First-principles data

According to ωB97M-V/SMD//B3LYP-D4 with 12 explicit outer waters, Al(C₄H₄O₆)(H₂O)₄⁺ (aq) (octahedral, singlet, ligand bound by 1 alcohol O and 1 carboxyl O, protonated at alcohol O and carboxyl O; ligand, in any protonation state: L-tartrate) has a total IAO charge of the explicit outer hydration shell of 0.41 e. At the ωB97M-V/SMD//B3LYP-D4 with 12 explicit outer waters level, aqueous [Cu(C3H4N2)(OH)(H2O)3]⁺ (square pyramidal, doublet, ligand bound by 1 ring N, protonated at ring N; ligand, in any protonation state: imidazole) shows a total IAO charge of the explicit outer hydration shell of 0.18 e. According to ωB97M-V/SMD//B3LYP-D4 with 12 explicit outer waters, [La(OH)₄(H₂O)₂]- in aqueous media (octahedral, singlet) has a total IAO charge of the explicit outer hydration shell of -0.57 e. According to ωB97M-V/SMD//B3LYP-D4 with 12 explicit outer waters, aqueous [In(C3H3NS)(H2O)5]³⁺ (octahedral, singlet, ligand bound by 1 ring N; ligand, in any protonation state: thiazole) has a total IAO charge of the explicit outer hydration shell of 0.76 e. At the ωB97M-V/SMD//B3LYP-D4 with 12 explicit outer waters level, aqueous [TaF4(OH)(H2O)] (octahedral, singlet) shows a total IAO charge of the explicit outer hydration shell of 0.30 e. According to ωB97M-V/SMD//B3LYP-D4 with 12 explicit outer waters, Zn(C₂H₂N₃)(H₂O)₅⁺ (aq) (octahedral, singlet, ligand bound by 1 ring N; ligand, in any protonation state: 1,2,3-triazole) has a total IAO charge of the explicit outer hydration shell of 0.21 e. According to ωB97M-V/SMD//B3LYP-D4 with 12 explicit outer waters, Pb(C₂H₄NO₂)(H₂O)₃⁺ (aq) (roughly square pyramidal, singlet, ligand bound by 1 amine N and 1 carboxyl O; ligand, in any protonation state: glycinate) has a total IAO charge of the explicit outer hydration shell of 0.22 e. At the ωB97M-V/SMD//B3LYP-D4 with 12 explicit outer waters level, [Al(C₃H₅O₃)(H₂O)₄]²⁺ in aqueous solution (octahedral, singlet, ligand bound by 1 alcohol OH and 1 carboxyl O, protonated at coordinated alcohol O; ligand, in any protonation state: L-lactate) shows a total IAO charge of the explicit outer hydration shell of 0.77 e. At the ωB97M-V/SMD//B3LYP-D4 with 12 explicit outer waters level, [MoO₂F₄]3− in water (octahedral, doublet) shows a total IAO charge of the explicit outer hydration shell of -0.74 e. According to ωB97M-V/SMD//B3LYP-D4 with 12 explicit outer waters, the [VO(H₃SiO₄)(OH)₂] species in an aqueous medium (tetrahedral, singlet, ligand bound by 1 O, protonated at O ×3; ligand, in any protonation state: silicate) has a total IAO charge of the explicit outer hydration shell of 0.33 e. According to ωB97M-V/SMD//B3LYP-D4 with 12 explicit outer waters, [PtCl₆]2− in water (octahedral, singlet) has a total IAO charge of the explicit outer hydration shell of -0.27 e. According to ωB97M-V/SMD//B3LYP-D4 with 12 explicit outer waters, Al(C₄H₅NO₄)(H₂O)₃⁺ (aq) (octahedral, singlet, ligand bound by 1 amine N and 2 carboxyl O; ligand, in any protonation state: iminodiacetate) has a total IAO charge of the explicit outer hydration shell of 0.43 e. At the ωB97M-V/SMD//B3LYP-D4 with 12 explicit outer waters level, [Ga(C₃H₃O₄)(H₂O)₅]²⁺ in aqueous solution (octahedral, singlet, ligand bound by 1 carboxyl O, protonated at carboxyl O; ligand, in any protonation state: malonate) shows a total IAO charge of the explicit outer hydration shell of 0.82 e. According to ωB97M-V/SMD//B3LYP-D4 with 12 explicit outer waters, Mg(HO₂)(H₂O)₅⁺ (aq) (octahedral, singlet, ligand bound by 1 O, protonated at O; ligand, in any protonation state: peroxide) has a total IAO charge of the explicit outer hydration shell of 0.32 e. According to ωB97M-V/SMD//B3LYP-D4 with 12 explicit outer waters, aqueous [Y(HO2)2(H2O)5]⁺ (tricapped trigonal prismatic, singlet, ligand bound by 2 O and 2 OH, protonated at coordinated O ×2; ligand, in any protonation state: peroxide) has a total IAO charge of the explicit outer hydration shell of 0.29 e. At the ωB97M-V/SMD//B3LYP-D4 with 12 explicit outer waters level, [Ge(HO₂)(OH)₄]- in aqueous media (trigonal bipyramidal, singlet, ligand bound by 1 O, protonated at O; ligand, in any protonation state: peroxide) shows a total IAO charge of the explicit outer hydration shell of -0.29 e. According to ωB97M-V/SMD//B3LYP-D4 with 12 explicit outer waters, [Fe(CH₅N)(H₂O)₅]³⁺(aq) (octahedral, sextet, ligand bound by 1 amine N; ligand, in any protonation state: methylamine) has a total IAO charge of the explicit outer hydration shell of 0.87 e. According to ωB97M-V/SMD//B3LYP-D4 with 12 explicit outer waters, aqueous [VOCl(OH)(H2O)2] (trigonal bipyramidal, doublet) has a total IAO charge of the explicit outer hydration shell of 0.18 e. According to ωB97M-V/SMD//B3LYP-D4 with 12 explicit outer waters, aqueous [MoF6]²⁻ (octahedral, triplet) has a total IAO charge of the explicit outer hydration shell of -0.31 e. At the ωB97M-V/SMD//B3LYP-D4 with 12 explicit outer waters level, [Ni(NH₃)₅(H₂O)]²⁺ in aqueous solution (octahedral, triplet) shows a total IAO charge of the explicit outer hydration shell of 0.14 e. According to ωB97M-V/SMD//B3LYP-D4 with 12 explicit outer waters, aqueous [TiCl5(H2O)]⁻ (octahedral, singlet) has a total IAO charge of the explicit outer hydration shell of 0.05 e. At the ωB97M-V/SMD//B3LYP-D4 with 12 explicit outer waters level, the [B(C₂H₃O₂)(OH)₂] species in an aqueous medium (trigonal planar, singlet, ligand bound by 1 carboxyl O; ligand, in any protonation state: acetate) shows a total IAO charge of the explicit outer hydration shell of 0.00 e. At the ωB97M-V/SMD//B3LYP-D4 with 12 explicit outer waters level, aqueous [TiBr(OH)3(H2O)2] (octahedral, singlet) shows a total IAO charge of the explicit outer hydration shell of 0.21 e. According to ωB97M-V/SMD//B3LYP-D4 with 12 explicit outer waters, [Co(C₃H₂O₄)(OH)(H₂O)₃]- in aqueous media (octahedral, quartet, ligand bound by 2 carboxyl O; ligand, in any protonation state: malonate) has a total IAO charge of the explicit outer hydration shell of -0.29 e.